DFT results

trigonal Ca3Al3Si2NbO14 in P321, no. 150 by HSE06 hybrid DFT → calculated min. direct gap 5.684 eV, hole conductivity effective mass (directional harmonic mean) 2.825 m_e